Computed values

Formula  Space group  System  Theory  Calculated band gap [eV]
Zn2MgSSe2  P3m1  (11-20) surface plane, 6.0 Å thick layer  AM05  2.60
Ca2MgWO6 (calcium magnesium tungstate)  P21/c  (010) surface plane, 11.1 Å thick layer  HSE06  3.78
Cu2BaP2  P4/nmm  (100) surface plane, 4.2 Å thick layer  PBEsol  0.00
TlCNS  Pbcm  (010) surface plane, 13.3 Å thick layer  HSE06  2.85
NiHf4Ge  I422  -  optB86b-vdW  0.00
ZnAgSrSi2  I-4m2  -  HSE06  0.00
Na4ZnMgSi2Se8  Amm2  -  HSE12  2.50
AlHf2C MAX phase  -  (11-20) surface plane, 6.5 Å thick layer  HSE06  0.00